{"formula": "tetragonal Cd₃F₂Br₄", "sg": "I4/mmm", "xc": "PBEsol", "a [Å]": 7.921, "c-axis length [Å]": 8.476, "density ρ [g/cm3]": 4.340, "mean nearest-neighbor separation [Å]": 2.411, "minimum first-shell distance around F [Å]": 2.119, "distance from fluorine to the furthest atom in its first coordination sphere [Å]": 2.119}
{"formula": "trigonal Mo₂W₂Se₇Te", "sg": "P3m1", "xc": "rev-vdW-DF2", "a [Å]": 3.331, "c-axis length [Å]": 26.36, "density ρ [g/cm3]": 8.128, "mean nearest-neighbor separation [Å]": 2.561}
{"formula": "orthorhombic Ni₂CoRuSi₈", "sg": "Cmmm", "case": "at 8 gigapascals", "xc": "PBE", "a [Å]": 7.650, "cell length b [Å]": 10.82, "c-axis length [Å]": 3.778, "density ρ [g/cm3]": 5.334, "mean nearest-neighbor separation [Å]": 2.304, "minimum first-shell distance around Si [Å]": 2.288}
{"formula": "TiTaC2", "sg": "P4/mmm", "xc": "PBE", "a [Å]": 3.123, "c-axis length [Å]": 4.400, "density ρ [g/cm3]": 9.784, "mean nearest-neighbor separation [Å]": 2.200}
{"formula": "monoclinic Pb₆S₃SeTe₂", "sg": "C2/m", "case": "under biaxial strain of -0.5% in the (100) plane", "xc": "PBE", "a [Å]": 14.64, "cell length b [Å]": 4.380, "c-axis length [Å]": 12.40, "density ρ [g/cm3]": 7.716, "mean nearest-neighbor separation [Å]": 3.045, "minimum first-shell distance around Se [Å]": 3.115}
{"formula": "FeNbSe4", "sg": "Cm", "case": "+0.5% biaxial strain in the (100) plane", "xc": "PBE+D3(BJ)", "a [Å]": 12.61, "cell length b [Å]": 3.393, "c-axis length [Å]": 5.599, "density ρ [g/cm3]": 6.514, "mean nearest-neighbor separation [Å]": 2.441, "minimum first-shell distance around Fe [Å]": 2.412}
{"formula": "trigonal Zr₂S₃Te", "sg": "P3m1", "case": "under biaxial strain of +1.5% in the (0001) plane", "xc": "PBE+D3(BJ)", "a [Å]": 3.648, "c-axis length [Å]": 12.37, "density ρ [g/cm3]": 4.733, "mean nearest-neighbor separation [Å]": 2.637, "minimum first-shell distance around S [Å]": 2.528, "distance from sulfur to the furthest atom in its first coordination sphere [Å]": 2.610}
{"formula": "orthorhombic NbVS₄", "sg": "Cmmm", "case": "under biaxial strain of +1% in the (001) plane", "xc": "PBE", "a [Å]": 8.388, "cell length b [Å]": 8.464, "c-axis length [Å]": 3.293, "density ρ [g/cm3]": 3.866, "mean nearest-neighbor separation [Å]": 2.380, "minimum first-shell distance around Nb [Å]": 2.422}